A free-standing 0.8 nm thick (100) film of CuAl2 (I4/mcm) (8 atomic layers, both faces Al-terminated and cut 1.09 Å above the next Al layer, with 3.5 N atoms/nm² adsorbed in an ordered layer on the top face) was studied in DFT-r2SCAN (remark: not checked against measurements; partly reconstructed from the ideal cut), where its adsorption energy per N atom relative to ½ N2 (negative = bound, no ZPE) equals -1.27 eV.